{"formula": "substitutional vanadium on an tantalum site in a-Ta50C25N25", "case": "average over sites", "xc": "r²SCAN", "remark": "a learned potential made the glass", "Bader charge of V [e]": 1.22, "V_Bader(V) [Å^3]": 10.2, "magnetic moment on V [μB]": 0.6, "minimum interatomic distance to V [Å]": 1.99}
{"formula": "molybdenum hemicarbide", "sg": "Pbcn", "case": "vanadium diffusing by the vacancy mechanism, substituting for Mo, with an Mo vacancy partner, cell setting a < c < b", "xc": "r²SCAN", "remark": "a structure wasn't relaxed in its final electronic state", "Bader charge on V in the most stable configuration [e]": 1.19, "magnetic moment of V in the lowest-energy state [μB]": 0, "relaxation volume Ω_rel of the lowest-energy state [Å^3]": -6.5, "shortest V–C interatomic distance in the most stable configuration [Å]": 2.03}
{"formula": "tungsten silicide", "sg": "I4/mmm", "case": "silicon-site vanadium", "xc": "r²SCAN", "Bader charge on V [e]": 0.96, "magnetic moment on the V atom [μB]": 0, "V_rel [Å^3]": 3.3, "closest V-Si contact [Å]": 2.57, "closest V-W contact [Å]": 2.61}